{"formula": "LiV2F7", "sg": "P-1", "xc": "r2SCAN+rVV10", "remark": "the magnetic order is undecided", "magnetic moment per atom [Bohr magnetons per atom]": 0.40}
{"formula": "MgAgAs-type LuPtSb", "xc": "r2SCAN+rVV10", "magnetic moment per atom [Bohr magnetons per atom]": 0.00}
{"formula": "Cr2FeO8Tl", "sg": "C2/m, #12", "xc": "r²SCAN", "magnetic moment per atom [Bohr magnetons per atom]": 0.00}
{"formula": "SrLaTcN4", "sg": "P21", "xc": "r2SCAN+rVV10", "magnetic moment per atom [Bohr magnetons per atom]": 0.00}
{"formula": "GaAsO4", "sg": "C2221", "xc": "r²SCAN", "magnetic moment per atom [Bohr magnetons per atom]": 0.00}
{"formula": "IrTm3", "sg": "Pnma, #62", "xc": "r²SCAN", "remark": "4f moments left out", "magnetic moment per atom [Bohr magnetons per atom]": 0.00}
{"formula": "GaMnO3", "sg": "Cc, #9", "xc": "r2SCAN+U", "magnetic moment per atom [Bohr magnetons per atom]": 0.80}
{"formula": "B4F13Li", "sg": "P1, #1", "xc": "r²SCAN", "magnetic moment per atom [Bohr magnetons per atom]": 0.00}
{"formula": "GeLa2NiO6", "sg": "R-3, #148", "xc": "r2SCAN+U", "magnetic moment per atom [Bohr magnetons per atom]": 0.00}
{"formula": "Na3NbO16Ti6", "sg": "P21/m, #11", "xc": "r2SCAN+rVV10", "magnetic moment per atom [Bohr magnetons per atom]": 0.00}
{"formula": "Pa3Co2", "sg": "R-3", "xc": "r²SCAN", "magnetic moment per atom [Bohr magnetons per atom]": 0.00}
{"formula": "K2MgPb", "sg": "Cmcm, #63", "xc": "r²SCAN", "magnetic moment per atom [Bohr magnetons per atom]": 0.00}